DFT results

HSE06 hybrid DFT run on trigonal IrBaSbO6(11-20) surface (No. 149), t_film = 5.3 Å (remark: doubtful: it includes the strain energy of another functional's geometry) finished: surface energy γ = 0.9 J/m^2